When Ti6AgAu [Pm-3] (1 + 1 superlattice) is calculated with DFT (r2SCAN), the D(E) averaged from about 0.4 eV below to about 0.4 eV above EF is 1.080 states/eV per atom.
When B1 Pd1 [Pnma] is calculated with DFT-PBEsol, the formation energy is -0.06 eV atom⁻¹.
We ran SevenNet-l3i5 (machine-learned potential) on IrNi4 [I4/m] and found that its volume per atom is 11.5 Å³/atom.
When In3 Ni4 Sn3 [P2/c] (superlattice, 2/2 stacking) is calculated with DFT-PBEsol, the calculated electronic band gap is 0.00 eV.
We ran hybrid DFT (HSE06) on C4 Fe2 La1 Y1 [P1] (superlattice, 1/1 stacking) and found that its calculated electronic band gap is 0.00 eV.
When Co2 Si2 Ti1 [I4/mmm] is calculated with PET-OMat-S (machine-learned potential), the VRH shear modulus G is 74.62 GPa, the Hill Young's modulus EH is 195.9 GPa, the single-crystal elastic constant C11 is 248.8 GPa, the single-crystal elastic constant C12 is 135.7 GPa, the single-crystal elastic constant C13 is 124.8 GPa and the single-crystal elastic constant C33 is 302.1 GPa.
When Lu1 S4 Ta1 [P2/m] is calculated with HSE06+D3, the volume per atom is 22.9 Å³/atom.
We ran PET-OMat-S (machine-learned potential) on Cd2 Fe1 Ni1 Zn4 [P4/mmm] and found that its volume per atom is 15.2 Å³/atom.
We ran DFT (r2SCAN) on ZrTaNbN [P21/m] (2 + 2 superlattice) and found that its D(E) averaged from about 0.4 eV below to about 0.4 eV above EF is 0.673 states/eV per atom.
When Cu1 Ge1 Ni1 Zn2 [P2/c] (superlattice, 2/2 stacking) is calculated with hybrid DFT (HSE06), the D(E) averaged from about 0.4 eV below to about 0.4 eV above EF is 0.202 states/eV per atom.
When Hf2 N1 Zr1 [Cmmm] is calculated with hybrid DFT (HSE06), the D(E) averaged from about 0.4 eV below to about 0.4 eV above EF is 0.357 states/eV per atom.
When Ge1 S4 Si1 [I4̄] (superlattice, 1/1 stacking) is calculated with DFT-PBEsol, the electron effective mass is 0.79 m0.
When Al2 Cu2 Rh1 [P4/n] (superlattice, 2/2 stacking) is calculated with MACE-MPA-0 (machine-learned potential), the bulk modulus B0 is 136 GPa.
When 2H-CuAlO₂ is calculated with WC, the calculated electronic band gap is 1.98 eV.
We ran MACE-MPA-0 (machine-learned potential) on Co1 Cr3 Nb1 Ta1 [P2/m] (superlattice, 1/1 stacking) and found that its formation energy is -0.10 eV atom⁻¹.
We ran DFT (r2SCAN) on Ag1 Bi1 S3 Sr1 [P2₁/m] (remark: doubtful) and found that its direction-averaged hole mass mh (harmonic mean) is 1.345 m0.